{"formula": "tetragonal Mg3Zr12Ti", "sg": "P4/mmm, no. 123", "xc": "r2SCAN", "colour parameter L*": 80, "a*": 1, "color parameter b*": 2, "metric chroma C*ab": 2}
{"formula": "orthorhombic La5Al2", "sg": "Ibam, no. 72", "xc": "r2SCAN", "minimum La–Al interatomic distance [Å]": 3.22}
{"formula": "monoclinic BaSr2Al2As4", "sg": "C2/m, no. 12", "xc": "r2SCAN+rVV10 shifted to the HSE06 gap", "n(0)": 2.91, "electronic contribution to the dielectric constant": 8.47, "index of refraction n for 589 nm light": 3.33, "Δn(λ → ∞)": 0.164, "birefringence at 589 nm": 0.269, "direct absorption onset at α = 1 μm⁻¹ [eV]": 1.19}
{"formula": "LaIr3Al5", "sg": "Pnma", "xc": "r2SCAN", "N(EF) [per eV per atom]": 0.42}
{"formula": "monoclinic KNaPu2Br8", "sg": "P2/m, no. 10", "xc": "r2SCAN+U", "volume [Å^3/atom]": 36.6}
{"formula": "tetragonal BaPd2InSb", "sg": "P4/nmm, no. 129", "xc": "r2SCAN", "Drude plasma energy ħΩ_p [eV]": 4.18, "rms electron group velocity at EF [×10⁵ m/s]": 4.74, "ρ·λ [×10⁻¹⁶ Ω m²]": 14.9, "ωp,min [eV]": 3.68, "largest principal plasma frequency [eV]": 4.41, "product of resistivity and electron mean free path along the most favourable axis [×10⁻¹⁶ Ω m²]": 13.2}
{"formula": "CaGaSb", "sg": "Pnma", "xc": "r2SCAN+rVV10", "calculated Eg^dir (with SOC) [eV]": 0.61}
{"formula": "Sc4RhPt3", "sg": "P4/mmm", "xc": "r2SCAN", "avg. Bader charge (Sc) [e]": 1.66, "avg. Bader charge (Rh) [e]": -1.41, "avg. Bader charge (Pt) [e]": -1.74}
{"formula": "monoclinic K2CuP4O12", "sg": "Cc, no. 9", "xc": "r2SCAN shifted to the HSE06 gap", "n(589 nm) at 47° from c": 1.53, "refractive index for 589 nm light polarised at an angle of 36° to the a-axis": 1.55, "refractive index nb at 589 nm": 1.57}
{"formula": "trigonal Ba3CoSb2O9", "sg": "P-3m1, no. 164", "xc": "r2SCAN+U", "average atomic basin volume of barium from Bader analysis [Å³]": 21.3, "average atomic basin volume of cobalt from Bader analysis [Å³]": 9.1, "average atomic basin volume of antimony from Bader analysis [Å³]": 8.9, "average atomic basin volume of oxygen from Bader analysis [Å³]": 12.8}
{"formula": "monoclinic CsBe2GaCl6", "sg": "C2/c, no. 15", "xc": "r2SCAN+rVV10", "average atomic basin volume of cesium from Bader analysis [Å³]": 38.1, "average atomic basin volume of beryllium from Bader analysis [Å³]": 2.1, "average atomic basin volume of gallium from Bader analysis [Å³]": 24.1, "average atomic basin volume of chlorine from Bader analysis [Å³]": 35.1}
{"formula": "orthorhombic CoNi14Rh", "sg": "Amm2, no. 38", "xc": "r2SCAN", "avg. Bader charge (Co) [e]": 0.26, "avg. Bader charge (Ni) [e]": 0.01, "avg. Bader charge (Rh) [e]": -0.38}
{"formula": "tetragonal Y2ScAu3", "sg": "P4/mmm, no. 123", "xc": "r2SCAN", "hyperbolic window width [eV]": 0.00, "average interband contribution to Im(ε) in the 800–2500 nm range": 28}
{"formula": "Ba2IrZn", "sg": "Amm2", "xc": "r2SCAN", "(ρλ)_max (worst transport axis) [×10⁻¹⁶ Ω m²]": 53.5}
{"formula": "HgUBr3", "sg": "R-3", "xc": "r2SCAN+rVV10", "energy above the hull (EAH) [meV/atom]": 147, "E_coh [eV per atom]": 3.51, "density ρ [g/cm^3]": 6.17, "SOC-corrected formation energy [eV per atom]": -1.222}
{"formula": "trigonal YHgTc2O8", "sg": "P-3m1, no. 164", "xc": "r2SCAN+rVV10", "volume [Å^3/atom]": 19.7}
{"formula": "monoclinic GeSi2As3", "sg": "C2/m, no. 12", "xc": "r2SCAN+rVV10", "11 component of the elastic stiffness tensor in Voigt notation [GPa]": 37.6, "12 component of the elastic stiffness tensor in Voigt notation [GPa]": 24.8, "13 component of the elastic stiffness tensor in Voigt notation [GPa]": 18.8, "22 component of the elastic stiffness tensor in Voigt notation [GPa]": 147, "23 component of the elastic stiffness tensor in Voigt notation [GPa]": 12.8, "33 component of the elastic stiffness tensor in Voigt notation [GPa]": 96.8}
{"formula": "orthorhombic Pd6Cu5Ag", "sg": "Cmmm, no. 65", "xc": "r2SCAN", "ΔEf [eV per atom]": -0.08}
{"formula": "tetragonal ZrFeIr4Zn2", "sg": "P4/mmm, no. 123", "case": "iridium-193 Mössbauer spectra", "xc": "r2SCAN", "δ(Ir) relative to metallic Ir [mm/s]": -0.34}
{"formula": "monoclinic Zn2FeWO6", "sg": "P2_1/c, no. 14", "xc": "r2SCAN+U", "VB1–VB2 splitting in the spin channel of the VBM [eV]": 0.00}
{"formula": "triclinic C16H12N2O2", "sg": "P-1, no. 2", "xc": "r2SCAN+rVV10 shifted to the HSE06 gap", "n(0)": 1.88, "electronic contribution to the dielectric constant": 3.53, "index of refraction n for 589 nm light": 1.95, "Δn(λ → ∞)": 0.443, "birefringence at 589 nm": 0.502, "Abbe no.": 16}
{"formula": "ThCr2Si2-type TlCo2S2", "sg": "I4/mmm", "xc": "r2SCAN", "N(EF) [per eV per atom]": 0.39}
{"formula": "Ta4GaAlB2", "sg": "P-6m2", "xc": "r2SCAN", "minimum Ta–B interatomic distance [Å]": 2.22, "minimum Ta–Ga interatomic distance [Å]": 2.81, "minimum Ta–Al interatomic distance [Å]": 2.86}
{"formula": "monoclinic K3Am(PO4)2", "sg": "P2_1/m, no. 11", "xc": "r2SCAN", "energy above the hull (EAH) [meV/atom]": 0.0, "E_coh [eV per atom]": 5.15, "density ρ [g/cm^3]": 4.57, "SOC-corrected formation energy [eV per atom]": -2.711}